Computed values

oxygen on +0.6%-strained Re_ML/Os/Ru(0001) by RPA (VASP, free layers: 2, k points: 12, layers: 4) => O adsorption energy from 1/2 to 1 ML -3.05 eV